DFT results

| crystal | space group | system | method | remark | formation energy from the elements [eV per atom] |
|---|---|---|---|---|---|
| V4Ru8GaSi3 | Pmmm | - | MACE-MPA-0 (machine-learned potential) | - | -0.49 |
| Hg2Zn3Se4Te | R3m | - | rev-vdW-DF2 | doubtful: it includes the strain energy of another functional's geometry | -0.38 |
| Au13Cu2 | P-1 | - | r²SCAN | - | -0.01 |
| Ag2CdSiSSe3 | Cm | - | DFT-LDA | doubtful: it includes the strain energy of another functional's geometry | -0.32 |
| YScInAl | F-43m | - | GGA-PBEsol | - | -0.45 |
| Pt4In | Imma | - | r²SCAN | - | -0.29 |
| Mg2CuAl | P6_3/mmc | - | vdW-DF | doubtful: it includes the strain energy of another functional's geometry | -0.10 |
| Cd4SSe2Te | Amm2 | - | GGA-PBEsol | - | -0.50 |
| HfZr2S3Se3 | Cm | - | PET-OMat-S+D3(BJ) (machine-learned potential) | - | -1.51 |
| Sb6S4Se2Te3 | Cm | two-dimensional (2D) nanosheet, 1 monolayer | HSE06+D3(BJ) | doubtful: it includes the strain energy of another functional's geometry | -0.14 |
| Hf2RuAu6 | C2/m | - | DFT-LDA | doubtful: it includes the strain energy of another functional's geometry | -0.42 |
| Ag2V3S6Se | P-62m | - | MS-PBEl | doubtful: it includes the strain energy of another functional's geometry | -0.63 |
| MnPd2O6 | P-31m | two-dimensional (2D) nanosheet, 1 monolayer | r2SCAN+rVV10 | - | -0.91 |
| K2Na2Ag2SbBi | Pm | - | WC | doubtful: it includes the strain energy of another functional's geometry | -0.30 |
| Ca3Cu6As3Sb2P | P31m | - | vdW-DF3-opt1 | doubtful: it includes the strain energy of another functional's geometry | -0.40 |
| BaAuGa | P213 | - | GGA-PBEsol | - | -0.66 |
| Ta4IrRhNi16 | P-1 | - | r²SCAN | - | -0.23 |
| TiRh5Zn2 | I4/mmm | - | BEEF-vdW | doubtful: it includes the strain energy of another functional's geometry | -0.47 |
| Ir3Co5Ni2 | P3m1 | - | MACE-MPA-0 (machine-learned potential) | - | 0.08 |
| Ti3VMo4Pd4 | I4mm | - | GGA-PBEsol | - | -0.36 |
| TaTi2Cr3P3 | Amm2 | - | HSE | - | -0.70 |
| BaCaAs2 | P-62m | - | SCAN+rVV10 | doubtful: it includes the strain energy of another functional's geometry | -1.22 |
| K2Rh2Se3S | Cm | - | r²SCAN | - | -0.88 |
| TiPd4Al3 | R-3m | - | MACE-MPA-0 (machine-learned potential) | - | -0.80 |